the gas-phase ion-pair formation e⁻ + AsCl2(OtBu) → AsCl2⁻ + OtBu⁺ (rearranged) + e⁻ by ωB97M-V//ωB97X-D3(BJ) (remark: not checked against measurements; a ground state's spin is unsure) -> thermochemical threshold energy at 0 K 7.17 eV
gas-phase dissociative electron attachment e⁻ + TaCl4(SMe) → TaCl3(SMe) + Cl⁻ by ωB97M-V//ωB97X-D3(BJ) (remark: not checked against measurements) -> thermochemical threshold energy at 0 K -0.04 eV
gas-phase dissociative ionization e⁻ + Zr(OiPr)3 → Zr(OiPr)2⁺ + OiPr + 2 e⁻ by PBE0-D3(BJ)//ωB97X-D3(BJ) (remark: not checked against measurements) -> thermochemical threshold energy at 0 K 10.59 eV
dissociative electron capture by gaseous YBr3 to give YBr2⁻ and atomic bromine by B2GP-PLYP-D3(BJ)//ωB97X-D3(BJ) (remark: not checked against measurements) -> thermochemical threshold energy at 0 K 2.98 eV
gas-phase ion-pair formation e⁻ + ZnCl(OPh) → ZnCl⁻ + OPh⁺ + e⁻ by r²SCAN-D4//ωB97X-D3(BJ) (remark: not checked against measurements) -> thermochemical threshold energy at 0 K 9.46 eV
gas-phase dissociative ionization e⁻ + nBuSH → nPr + CH2SH⁺ + 2 e⁻, parent molecule: 1-butanethiol by B2GP-PLYP-D3(BJ)//ωB97X-D3(BJ) (remark: not checked against measurements) -> thermochemical threshold energy at 0 K 10.93 eV
the gas-phase ion-pair formation e⁻ + VO(OiPr) → V(OiPr)⁺ + O⁻ + e⁻ by ωB97M-V//ωB97X-D3(BJ) (remark: not checked against measurements; unsure, as CCSD(T) disagrees) -> thermochemical threshold energy at 0 K 11.17 eV
gas-phase reaction e + B(NH3) → B⁺ + NH3 + 2e by ωB97M-V//ωB97X-D3(BJ) (remark: not checked against measurements; the neutral has a lower form) -> thermochemical threshold energy at 0 K 8.79 eV
gas-phase ion-pair formation e⁻ + Cu(NH2)(acac) → Cu(acac)⁺ + NH2⁻ + e⁻, acac: acetylacetonato by PBE0-D3(BJ)//ωB97X-D3(BJ) (remark: not checked against measurements) -> thermochemical threshold energy at 0 K 9.42 eV
gas-phase dissociative ionization e⁻ + SiH3(hmds) → SiH2(hmds)⁺ + H + 2 e⁻, hmds: bis(trimethylsilyl)amido by ωB97M-V//ωB97X-D3(BJ) (remark: not checked against measurements) -> thermochemical threshold energy at 0 K 9.79 eV
the gas-phase dissociative ionization e⁻ + PtOCl → PtCl + O⁺ + 2 e⁻ by B2GP-PLYP-D3(BJ)//ωB97X-D3(BJ) (remark: not checked against measurements; a ground state's spin is unsure) -> thermochemical threshold energy at 0 K 17.52 eV
the gas-phase ion-pair formation e⁻ + Rh(CO)(PMe3) → Rh(PMe3)⁻ + CO⁺ + e⁻ by r²SCAN-D4//ωB97X-D3(BJ) (remark: not checked against measurements) -> thermochemical threshold energy at 0 K 15.41 eV
NH2⁻ formation from WF2(NH2) by gas-phase DEA with loss of neutral WF2 by B2GP-PLYP-D3(BJ)//ωB97X-D3(BJ) (remark: not checked against measurements; a ground state's spin is unsure) -> thermochemical threshold energy at 0 K 3.20 eV
gas-phase dissociative electron attachment e⁻ + GaMe(vinyl) → Ga(vinyl) + CH3⁻ by PBE0-D3(BJ)//ωB97X-D3(BJ) (remark: not checked against measurements) -> thermochemical threshold energy at 0 K 1.50 eV
the gas-phase dissociative electron attachment e⁻ + TeOF4 → TeOF3 + F⁻ by CCSD(T)//ωB97X-D3(BJ) (remark: not checked against measurements) -> thermochemical threshold energy at 0 K 0.15 eV
gas-phase ion-pair formation e⁻ + GaF3(NHMe2) → GaF2(NHMe2)⁺ + F⁻ + e⁻ by B2GP-PLYP-D3(BJ)//ωB97X-D3(BJ) (remark: not checked against measurements) -> thermochemical threshold energy at 0 K 9.12 eV